Simulation summary

Formula, Space group, Theory, Theoretical minimum direct energy gap [eV]
Sr4PbTe5, I4/mmm, sX-LDA, 1.655
Na2AlGaS4, I-4, HISS, 4.841